| Formula | Symmetry | Case | Theory | Result | measured |
|---|---|---|---|---|---|
| orthorhombic YRe2BC | Cmcm, #63 | - | DFT-r2SCAN | density 11.72 g/cm³; cohesive energy 6.99 eV/atom; states at Fermi level 0.376 per eV per atom | - |
| tetragonal CaNi4Al2 | P42/mnm, #136 | - | DFT-PBE | density 5.39 g/cm³; energy above competing phases 101 meV/atom; cohesive energy 4.33 eV/atom; states at Fermi level 0.57 per eV per atom | - |
| cubic caesium silver bismuth chloride | - | - | vdW-DF3-opt2 | density 4.28 g/cm³; energy above competing phases -14 meV/atom | - |
| monoclinic Ce(NH2)N | P21, #4 | without spin polarization | r²SCAN+rVV10 | density 5.57 g/cm³; cohesive energy 4.64 eV/atom | - |
| Na3PO4 | R3c | - | DFT-r2SCAN | density 2.79 g/cm³; energy above competing phases 27 meV/atom; cohesive energy 4.59 eV/atom | Na3PO4 (P-421c): cohesive energy 3550.7 kJ/mol (enthalpy of atomisation at 298 K) |
| hexagonal tantalum disulphide | P63/mmc, #194 | without spin polarization | DFT-r2SCAN | density 6.66 g/cm³; cohesive energy 5.82 eV/atom; states at Fermi level 0.769 per eV per atom | TaS2 (hexagonal, P63/mmc): density 6.86 g/cm³; TaS2 (phase not stated): cohesive energy 5.87 eV per atom |
| orthorhombic Y3AlO6 | Cmc21, #36 | - | DFT-r2SCAN | density 4.96 g/cm³; energy above competing phases 15 meV/atom; cohesive energy 7.04 eV/atom | - |
| hexagonal BaRh2 | P6/mmm, #191 | - | DFT-PBE | density 7.32 g/cm³; energy above competing phases 126 meV/atom; cohesive energy 4.43 eV/atom; states at Fermi level 1.27 per eV per atom | - |
| orthorhombic BaOs2B2 | Fddd, #70 | - | DFT-r2SCAN | density 11.09 g/cm³; cohesive energy 6.26 eV/atom; states at Fermi level 0.517 per eV per atom | - |
| GaAlS3 | Pnma | - | r²SCAN+D4 | density 3.20 g/cm³; energy above competing phases 38 meV/atom | - |
| K2NiF4-type dipotassium tetrafluorozincate | - | - | DFT-r2SCAN | density 3.41 g/cm³; energy above competing phases -5 meV/atom; cohesive energy 3.83 eV/atom | - |
| tetragonal WReGa | P4/nmm, #129 | - | DFT-r2SCAN | density 16.34 g/cm³; energy above competing phases -9 meV/atom; cohesive energy 6.19 eV/atom; states at Fermi level 0.15 per eV per atom | - |
| rhombohedral Mg2AlTaO6 | R3, #146 | - | DFT-r2SCAN | density 5.74 g/cm³; energy above competing phases 34 meV/atom; cohesive energy 6.33 eV/atom | - |
| cubic tin(II) tungstate | P213, #198 | - | DFT-r2SCAN | density 6.09 g/cm³; energy above competing phases 30 meV/atom; cohesive energy 5.74 eV/atom | - |
| LaIrSi3 | I4mm | - | DFT-r2SCAN | density 7.60 g/cm³; energy above competing phases -60 meV/atom; cohesive energy 5.91 eV/atom; states at Fermi level 0.31 per eV per atom | - |
| hexagonal Sn2Nb3S6 | P-62m, #189 | - | DFT-r2SCAN | density 5.06 g/cm³; energy above competing phases 5 meV/atom; cohesive energy 5.03 eV/atom; states at Fermi level 0.29 per eV per atom | - |
| trigonal Ba6Sb4O9 | P3m1, #156 | - | DFT-r2SCAN | density 5.46 g/cm³; energy above competing phases 88 meV/atom; cohesive energy 4.72 eV/atom | - |
| cubic ScIr3B | Pm-3m, #221 | - | DFT-r2SCAN | density 15.05 g/cm³; energy above competing phases 92 meV/atom; cohesive energy 7.02 eV/atom; states at Fermi level 0.42 per eV per atom | - |
| monoclinic ZrNbSe4 | P2/m, #10 | - | optB86b-vdW | density 5.99 g/cm³; energy above competing phases 45 meV/atom; states at Fermi level 0.43 per eV per atom | - |
| NaMgH3 | Fd-3m | - | DFT-r2SCAN | density 1.38 g/cm³; energy above competing phases 93 meV/atom; cohesive energy 2.17 eV/atom | - |
| orthorhombic RaNi2Si2 | Cmcm, #63 | - | r²SCAN+rVV10 | density 6.53 g/cm³; energy above competing phases -35 meV/atom; cohesive energy 4.75 eV/atom; states at Fermi level 0.31 per eV per atom | - |
| NaAg2 | Fd-3m | - | DFT-r2SCAN | density 6.39 g/cm³; energy above competing phases -44 meV/atom; cohesive energy 2.35 eV/atom; states at Fermi level 0.27 per eV per atom | - |
| hexagonal ScGaO3 | P63cm, #185 | - | DFT-r2SCAN | density 4.97 g/cm³; energy above competing phases -1 meV/atom; cohesive energy 6.05 eV/atom | - |
| orthorhombic calcium diazide | Fddd, #70 | - | DFT-r2SCAN | density 2.24 g/cm³; energy above competing phases 76 meV/atom; cohesive energy 4.60 eV/atom | density 2.2 g/cm³ |
| hexagonal BaZnGe | P-6m2, #187 | without spin polarization | DFT-PBE | density 5.43 g/cm³; cohesive energy 2.74 eV/atom; states at Fermi level 0.34 per eV per atom | - |
| monoclinic Pb3(BO3)2 | C2/m, #12 | - | vdW-DF3-opt2 | density 7.39 g/cm³; energy above competing phases 16 meV/atom | - |
| hexagonal Na2Ta3Se6 | P-62m, #189 | - | DFT-PBE | density 7.14 g/cm³; cohesive energy 4.79 eV/atom; states at Fermi level 0.34 per eV per atom | - |
| hexagonal Ca2CuZn2P3 | P63/mmc, #194 | - | r²SCAN+rVV10 | density 4.12 g/cm³; energy above competing phases -1 meV/atom; cohesive energy 3.73 eV/atom | - |
| orthorhombic lutetium sesquisulfide | Pnma, #62 | - | DFT-r2SCAN | density 7.29 g/cm³; energy above competing phases 56 meV/atom; cohesive energy 5.77 eV/atom | Lu2S3 (rhombohedral, R-3c): density 6.26 g/cm³ (298 K) |
| orthorhombic AcPt2Ga3 | Cmcm, #63 | - | DFT-r2SCAN | density 11.75 g/cm³; energy above competing phases 107 meV/atom; cohesive energy 4.74 eV/atom; states at Fermi level 0.31 per eV per atom | - |
| hexagonal TbPtP | P-6m2, #187 | - | DFT-PBEsol | density 11.45 g/cm³; states at Fermi level 0.40 per eV per atom | - |
| Mn2Ni3Sn2 | P-4m2 | - | DFT-r2SCAN | density 8.25 g/cm³; energy above competing phases -8 meV/atom; cohesive energy 4.08 eV/atom; states at Fermi level 0.48 per eV per atom | - |